Q: What does GAM give for Pb substituting for Ga (2-fold site) in ScNiGa4 in P21/m (1 in 16)?
A: The density of states within about 0.4 eV of the Fermi energy is 0.334 states/eV per atom.

Task: estimate the HSE06 result for triclinic AgSO4 in P-1.
Answer: density of states within about 0.4 eV of the Fermi energy 0.271 states/eV per atom

Q: What does PBEsol give for a neutral missing silver atom (VAg) in monoclinic CaAg2ZnF8 in C2/m (supercell of 24 atoms)?
A: The density of states within about 0.4 eV of the Fermi energy is 0.328 states/eV per atom.

Q: What does LDA give for the neutral boron interstitial (B_i) in monoclinic Ba3Zn4Ge2 in C2/m (supercell of 27 atoms)?
A: The density of states within about 0.4 eV of the Fermi energy is 0.575 states/eV per atom.

Q: What does rev-vdW-DF2 give for rhombohedral Ba2PtGa in R3m?
A: The density of states within about 0.4 eV of the Fermi energy is 0.869 states/eV per atom.

Q: What does PBEsol give for tetragonal VRh2Ga in I4/mmm?
A: The density of states within about 0.4 eV of the Fermi energy is 0.878 states/eV per atom, the spin polarisation of the electronic states near the Fermi level is 17.60 % and the largest atomic spin magnetic moment is 0.230 μB.

Q: What does BEEF-vdW give for Cu substituting for Mg (14-fold site) in Mg5PdAl in P4/mmm (1 in 20)?
A: The density of states within about 0.4 eV of the Fermi energy is 0.346 states/eV per atom.

Q: What does r2SCAN give for an iron atom occupying a cobalt lattice site (FeCo) (next to 12 Co) in trigonal RuRh2Co2 in P3m1 (with 6.25% iron)?
A: The density of states within about 0.4 eV of the Fermi energy is 1.127 states/eV per atom, the spin polarisation of the electronic states near the Fermi level is -13.36 %, the total spin moment per cell is 34.54 μB and the largest atomic spin magnetic moment is 3.039 μB.

Task: estimate the r²SCAN+SOC result for a lead atom occupying a vanadium lattice site (Pb_V) in L12 VCo3 (substitution level 1/8).
Answer: density of states within about 0.4 eV of the Fermi energy 0.906 states/eV per atom

Q: What does HSE06 give for hexagonal Sr4Zn2AlSi5 in P-6m2?
A: The density of states within about 0.4 eV of the Fermi energy is 0.310 states/eV per atom.

Q: What does mBEEF give for a neutral titanium antisite on the niobium site (TiNb) in tetragonal Y2TiNbSi2 in P-4m2 (supercell of 24 atoms)?
A: The density of states within about 0.4 eV of the Fermi energy is 0.632 states/eV per atom and the largest atomic spin magnetic moment is 0.901 μB.

Task: estimate the mBEEF result for rhombohedral Sc3Hf5N8 in R-3m.
Answer: density of states within about 0.4 eV of the Fermi energy 0.249 states/eV per atom

Q: What does OFR2 give for a neutral indium antisite on the scandium site (InSc) in tetragonal Sc2HfInC in P4/mmm (supercell of 30 atoms)?
A: The density of states within about 0.4 eV of the Fermi energy is 0.413 states/eV per atom.

Task: estimate the BEEF-vdW result for tetragonal CrNi9Cu2 in P4/mmm.
Answer: density of states within about 0.4 eV of the Fermi energy 1.357 states/eV per atom, spin polarisation of the electronic states near the Fermi level -18.18 % and largest atomic spin magnetic moment 1.686 μB

Task: estimate the PBEsol result for tetragonal Sr3CaAg4 in P4/mmm.
Answer: density of states within about 0.4 eV of the Fermi energy 0.684 states/eV per atom

Task: estimate the r2SCAN result for a lead atom occupying a platinum lattice site (PbPt) in rhombohedral Pt2Te3 in R-3c (substitution level 1/12).
Answer: density of states within about 0.4 eV of the Fermi energy 0.498 states/eV per atom

Task: estimate the PBEsol result for a cadmium atom occupying an aluminum lattice site (CdAl) in tetragonal MnCo2Al in P4/mmm (substitution level 1/8).
Answer: density of states within about 0.4 eV of the Fermi energy 0.744 states/eV per atom, spin polarisation of the electronic states near the Fermi level 46.16 %, total spin moment per cell 31.84 μB and largest atomic spin magnetic moment 2.774 μB

Task: estimate the MS-PBEl result for hexagonal Ta3NbCo12 in P-6m2.
Answer: density of states within about 0.4 eV of the Fermi energy 0.796 states/eV per atom

Q: What does PBEsol give for a zinc atom occupying a nickel lattice site (ZnNi) (site 1 of 3) in monoclinic Fe3Co4Ni5 in P2/m (substitution level 1/10)?
A: The density of states within about 0.4 eV of the Fermi energy is 0.889 states/eV per atom, the spin polarisation of the electronic states near the Fermi level is -41.74 %, the total spin moment per cell is 33.39 μB and the largest atomic spin magnetic moment is 2.715 μB.

Q: What does HSE06 give for a neutral missing zirconium atom (VZr) (site 3 of 4) in orthorhombic HfZr5N3 in Cmmm (supercell of 36 atoms)?
A: The density of states within about 0.4 eV of the Fermi energy is 0.422 states/eV per atom.

Task: estimate the HSE06 result for a neutral Sn vacancy in RuZnSn4 in I4/mcm (24-atom cell).
Answer: density of states within about 0.4 eV of the Fermi energy 0.233 states/eV per atom

Q: What does PBEsol give for a neutral B interstitial in Nb2FeB2 in P4/mbm (30-atom cell)?
A: The density of states within about 0.4 eV of the Fermi energy is 0.496 states/eV per atom, the spin polarisation of the electronic states near the Fermi level is 22.14 %, the total spin moment per cell is 9.783 μB and the largest atomic spin magnetic moment is 1.752 μB.

Q: What does r2SCAN give for a gold atom occupying a magnesium lattice site (AuMg) in tetragonal CaMgAg5 in I-4m2 (substitution level 1/4)?
A: The density of states within about 0.4 eV of the Fermi energy is 0.338 states/eV per atom.

Task: estimate the N12 result for a neutral platinum antisite on the molybdenum site (PtMo) in orthorhombic W2Mo2Ir3Pt in Pmm2 (supercell of 32 atoms).
Answer: density of states within about 0.4 eV of the Fermi energy 0.616 states/eV per atom